DFT results

crystal  symmetry  system  theory  remark  result
O vacancy close to the interface between Al2O3 and 4H-SiC(0001)  -  1.8 Å into the amorphous Al2O3 from interface 2, the C face, (000-1), of 4H-SiC against Al2O3, at a site bonded to 3 Al, Fermi level at the VBM of 4H-SiC, against O2 molecules  r2SCAN meta-GGA  one site in one model; includes a wider rearrangement of the stack; not converged with the cell's size; a lower structure may be missing; not checked against measurements  formation energy (charge +2) 5.27 eV
aqueous cleavage of the Si-Cl bond of Si(OSiH3)2(OH)-Cl (a cluster model of SiO2 with leftover Cl) by F⁻  -  3 added explicit waters, c(etchant) = 1 mol/L, direct no-adduct path instead of the lowest path located  LC-ωPBE-D3(BJ)/SMD//B3LYP-D4  this method missed its lab check  Gibbs energy barrier at 25 °C (largest rise from the reactants or any minimum reached first) 46.3 kJ/mol
one Sb atom on free-standing graphene with a hexavacancy (one ring removed)  -  where the adatom comes to rest  r2SCAN+rVV10  -  Bader charge of Sb 0.89 e; Hirshfeld moment of Sb 0.51 μB; net spin moment 1 μB; shortest Sb-C distance 2.13 Å
SiCO glass without hydrogen (carbon content 9 at.%, represented by Si42C10O64)  -  one H2 molecule, bottleneck geometry for a single cell: centre to nearest atom of the empty glass 2.33 Å, ring composition 10 Si, 1 C and 9 O, shortest guest–glass separation H···O 2.20 Å  r2SCAN+rVV10  not checked against measurements; the glass is a bond-switching model  barrier to permeation (highest point of the easiest path through the glass, relative to the free gas) 0.13 eV; barrier to diffusion (highest point of the easiest path through the glass, relative to the lowest site) 0.26 eV; zero-point correction to the barrier to permeation 0.12 eV
the gas-phase reaction Ir(acac)(cod) → Ir(cod) + acac  -  acac: acetylacetonato, cod: 1,5-cyclooctadiene  a collision-limit estimate on PBE0-D3(BJ)  not checked against measurements  log10 of an upper bound on the high-pressure rate constant in s⁻¹ (200 °C) -31.4; log10 of an upper bound on the high-pressure rate constant in s⁻¹ (300 °C) -22.1; log10 of an upper bound on the high-pressure rate constant in s⁻¹ (400 °C) -15.6
SiCl3N(CH3)2 adsorbed on Si-terminated MnP-type RhSi(011) (axes b < a < c)  -  -  rev-vdW-DF2  -  shortest bond from adsorbate N to surface Si 2.17 Å; C-N bond length within the adsorbate 1.50 Å; N-Si bond length within the adsorbate 1.80 Å; longest Si-Cl bond length within the adsorbate 2.05 Å
a-Si3N4 with 4.3 NH2/nm² and 4.3 NH/nm²  -  reaction Ru(tmm)(CO)3 → Ru(tmm)(CO)2* + CO (Ru(tmm)(CO)3 = tricarbonyl(trimethylenemethane)ruthenium) at a full inhibitor layer of HCOOH (bound by HCOOH + NH2* → CHO2* + NH3; 4.3 per nm²), at a gas pressure of 10 Pa, in a 1.16 nm² simulation cell  transition-state theory on r2SCAN+rVV10  not checked against measurements; an unconfirmed saddle; its edge-sharing tetrahedra may be unusually reactive; one patch of a glass that a learned potential made; the slab has a lower form; with estimated vibrations  log10 of the net rate per site in s⁻¹, ignoring competing reactions (150 °C) -14.7; log10 of the net rate per site in s⁻¹, ignoring competing reactions (250 °C) -12.0; log10 of the net rate per site in s⁻¹, ignoring competing reactions (350 °C) -10.1
gaseous SiH3(iPr-amd)  -  name: (N,N'-diisopropylacetamidinato)silane  ωB97M-V//ωB97X-D3(BJ)  not checked against measurements; the ion is at best metastable  anion vertical detachment energy 0.70 eV
ZnGaInO4  P2/m, no. 10  (Zn_Ga + H_i) complex, Ga and Zn ordered in rows, charge 0, Cs symmetry, local vibrational mode: the 3rd highest of 3, a bend or wag of H across its bond to O  PBEsol at r2SCAN's lattice  -  harmonic wavenumber 828 cm-1
Ag  Fm-3m  jump of one host Ag atom into a neighboring Ag vacancy, 2.9 Å jump with fractional vector 0, 0.5, 0.5  RPBE + a wind-force scattering model  the same calculation in r2SCAN missed its lab check  electron-wind coefficient K, the wind's effective charge times the resistivity (negative if pushed along the electron flow) (current along the jump) -63 μΩ cm
Cu2O(100) model of the Cu native oxide, with 5.6 bridging OH sites per nm²  -  tricarbonyl(trimethylenemethane)ruthenium adsorbed on a full inhibitor layer of aniline (bound by aniline + OH* → C6H6N* + H2O; 4.2 per nm²), less one molecule per cell,, at a gas pressure of 10 Pa, in a 1.43 nm² simulation cell  transition-state theory on HSE06-D3(BJ)//r2SCAN+rVV10  not checked against measurements; with estimated vibrations  log10 of the equilibrium fractional coverage by the intact molecule, ignoring reactions (250 °C) -8.0
Cl substituting for Co at the coincidence interface of B20 CoSi(001) with Ti-terminated TiN(111)  -  one solute atom per 1.15 nm², matched at 6:15 surface cells, rotated by 0°, TiN strained by 1.5% and -2.4%  RPBE  not checked against measurements; an idealized interface, with no sites tried inside the TiN; the interface was relaxed in a higher electronic state; the solute relaxes over 1 Å off that site  segregation energy from a substitutional site in bulk CoSi (negative if bound) (most stable site) -3.61 eV
a-InGaZnO (In:Ga:Zn = 3:1:2)  -  Zn atom (bonded to 5 O at 1.93 to 2.26 Å), undefected host, quenched structure no. 6  r2SCAN meta-GGA  such values missed their lab check; a learned potential made the glass  quadrupole coupling C_Q of ⁶⁷Zn 14.2 MHz; field-gradient asymmetry η 0.31
clean (100) surface of tungsten  -  one impact of a neutral 25 eV He atom, incident along the normal, on a line that passes 1.87 Å from W at the top and 0.60 Å from W 1.5 Å below the top, slab at 0 K, at the moment of the greatest force on the projectile  r2SCAN molecular dynamics  one trajectory, not a mean  force on the projectile 66.0 eV/Å; distance from the projectile to the nearest W atom 1.09 Å; depth of the projectile (below the host's highest atom, negative above it) 0.71 Å; kinetic energy of the projectile 7.37 eV
bare α-quartz SiO2(0001), closed by siloxane bridges  -  etch step (*O)4Si + HF(g) + H2O(g) → (*O)3SiF + *OH + H2O(g) (HF breaking the Si-O back bond, with H2O as the proton's relay), 1.44 nm² cell  HSE06-D3(BJ)//r2SCAN+rVV10  not checked against measurements  co-adsorption energy of both molecules before reaction (negative if bound) -0.76 eV; reaction energy (from the separated reactants to the separated products, at the best site found) -1.00 eV
interstitial H2 molecule in a-InGaZnO of composition In:Ga:Zn = 2:3:1  -  averaged over void-adjacent sites  HSE06 (relaxed in HSE06) + transition-state theory with r2SCAN prefactors  a learned potential made the glass; not checked against measurements  log10 of the lowest-barrier hop's rate per second (charge 0, H2 moves to another place, at 100 °C) -1.2; log10 of the lowest-barrier hop's rate per second (charge 0, H2 moves to another place, at 250 °C) 2.7; log10 of the lowest-barrier hop's rate per second (charge 0, H2 moves to another place, at 400 °C) 4.9